HfO2:(Sc,Nb) in the polar Pca2₁ phase, on 3.12% and 3.12% of cation sites respectively, fully relaxed, one Hf30ScNbO64 SQS, uniform switching through the tetragonal P4_2/nmc structure
functional: HSE06 on r2SCAN+rVV10 geometries
theoretical E_gap (at the transition state): 4.9 eV

gas-phase reaction BMe2(vinyl) → BMe2 + vinyl
functional: a collision-limit estimate on r2SCAN-D4//PBE0-D3(BJ)
remark: not checked against measurements
log10 of an upper bound on the high-pressure rate constant in s⁻¹ at 200 °C: -29.1
log10 of an upper bound on the high-pressure rate constant in s⁻¹ at 300 °C: -20.5
log10 of an upper bound on the high-pressure rate constant in s⁻¹ at 400 °C: -14.6

gas-phase reaction RuCpEt(CO)2 + H2 → RuCpH(CO)2 + C2H6
functional: r2SCAN-D4//PBE0-D3(BJ)
remark: not checked against measurements; oxidative addition wasn't searched
single-step enthalpy barrier at 298 K from separated reactants: 180.7 kJ/mol

an isolated pair of neutral Ne and Hf atoms, lowest electronic state found, spin-unrestricted
functional: scalar-relativistic PBE0
remark: unlike r2SCAN's
net number of unpaired spins at a separation of 1.5 Å: 2
net number of unpaired spins at a separation of 1.6 Å: 2

gas-phase silylation ScCp2Cl + SiH4 → Sc(SiH3)Cp2 + HCl
functional: ωB97M-V//ωB97X-D3(BJ)
remark: not checked against measurements; the saddle lies below the separated products
Δ‡H at 298 K (singlet PES, referenced to separated reactants): 157.7 kJ/mol

an O vacancy near the interface of SiO2 on the polar faces of 4H-SiC, 3.1 Å into the amorphous SiO2 from interface 1, the Si face, (0001), of 4H-SiC against SiO2, total charge 0, reaction: Si-Si + H2O → Si-OH + H-Si
functional: r2SCAN + harmonic transition-state theory
remark: one path at one site in one model; a route with other bond changes is lower; more than one step, with one saddle converged; only H's modes are counted; no tunnelling; not checked against measurements
hydrogen/deuterium rate ratio of the forward reaction at 125 °C: 4.3
hydrogen/deuterium rate ratio of the forward reaction at 400 °C: 2.6
reverse H/D kinetic isotope effect at 125 °C: 2.3
reverse H/D kinetic isotope effect at 400 °C: 1.8

In-Ga-Zn oxide (amorphous, 1:3:2 metal atomic ratio), O atom (bonded to 3 Ga; 2.70 Å from the defect) at interstitial H (charge +1; as a hydroxyl; nearest metals Ga at 2.5 Å, Zn at 2.7 Å, In at 2.8 Å, Ga at 3.4 Å and Ga at 3.4 Å)
functional: r2SCAN
remark: not checked against measurements; a learned potential made the glass; without the cell's charged background, about 0.2 eV higher per unit of positive charge; with the core hole its sign may differ
O 1s XPS binding energy shift (initial-state approximation) referenced to the mean of all O sites in the defect-free film: 0.67 eV
initial-state O 1s core-level shift (CLS) from the same atom's binding energy in the pristine structure: -0.07 eV

YPdZn (P-62m, no. 189), r2SCAN lattice parameters and atomic positions
functional: HSE06
specific Sharvin conductance, (0001) plane: 0.640 ×10¹⁵ S/m²
specific Sharvin conductance, (10-10) plane: 0.385 ×10¹⁵ S/m²
specific Sharvin conductance, (11-20) plane: 0.378 ×10¹⁵ S/m²
specific Sharvin conductance, (10-11) plane: 0.624 ×10¹⁵ S/m²

Hf0.5Zr0.5O2 in the centrosymmetric, antipolar orthorhombic Pbca structure, εxx = εyy = -1% referred to the polar phase's (111) plane, this phase's own lowest-energy orientation, one SQS realization, Hf16Zr16O64
functional: r2SCAN+rVV10
remark: not checked against measurements
smallest of the three pseudocubic lattice parameters: 5.002 Å
intermediate axis length of the pseudocubic unit cell: 5.048 Å
length of the longest pseudocubic cell edge: 5.222 Å

MoP (P-6m2), free-standing 0.8 nm thick (0001) film, 5 atomic layers, both faces Mo-terminated
functional: r2SCAN
remark: not checked against measurements; magnetic here, unlike the bulk, perhaps spuriously
formation energy per atom relative to the bulk compound at 0 K (chemical potential of excess atoms taken from molybdenum metal): 0.776 eV/atom
E_excess/A_nominal at 0 K (surplus atoms vs. metallic Mo): 3.43 J/m^2

Al(CH3CH(CH2)CH3) adsorbed on Al-terminated γ-TiAl(110)
functional: optB88-vdW//rev-vdW-DF2
remark: the same calculation in rev-vdW-DF2 missed its lab check
E_f [reference phases: Al(s), CH4(g), H2(g)]: 1.40 eV

the gas-phase dissociative electron attachment e⁻ + Ga(C5Me5) → Ga + C5Me5⁻
functional: ωB97M-V//ωB97X-D3(BJ)
remark: not checked against measurements
0 K thermochemical threshold energy: 2.08 eV

the gas-phase dissociative electron attachment e⁻ + Cu(O2CH)2 → Cu(O2CH)⁻ (rearranged) + O2CH
functional: ωB97M-V//ωB97X-D3(BJ)
remark: not checked against measurements
0 K thermochemical threshold energy: 2.40 eV

SiF3* -> SiF2* + F* on δ-Ni2Si(100) with Ni termination, in the b < a < c setting
functional: r2SCAN+rVV10//rev-vdW-DF2
remark: not checked against measurements
ΔrE for separately adsorbed species: 0.68 eV

O-covered Mo(110) (0.50 ML, threefold sites, 2×1), C atom (in C5H7O2; bonded to 3 H and C; one of 2 alike) of reacted acetylacetone (enol) (split into C5H7O2 (on Mo) and H (on Mo)), θ = 0.89 nm⁻²
functional: RPBE ΔSCF on r2SCAN+rVV10 geometries
remark: its lab check passed, but had no case like this; other products may be lower
C 1s XPS peak position on a Fermi-referenced binding-energy scale calibrated with one measured line: 285.20 eV

LaF3 (0001) surface, reaction La* + 3 F* + 3 HCOOH(g) → La vacancy + La(HCOO)3(g) + 3 HF(g) at a top La atom (originally bonded to 9 F), surface unit cell of 1.33 nm²
functional: r2SCAN+rVV10
remark: this method missed its lab check on which materials etch
total reaction energy per atom removed: 6.10 eV